WC run on Rb6BiAsS8 [P-43m] (remark: doubtful: it includes the strain energy of another functional's geometry) finished: energy of mixing from Rb3BiS4 and Rb3AsS4 in the I-43m structure = 1.811 meV/atom